DFT results

Crystal, Space group, Method, Cell volume per atom [A^3/atom]
La2HfO4, Cmce, DFT-r2SCAN, 17.3
IrSi2O6, P-1, r2SCAN+rVV10, 12.4
Cu4WSe5, P-421m, r2SCAN+rVV10, 20.9
MnRhZrO5, Pbam, r2SCAN+U, 10.8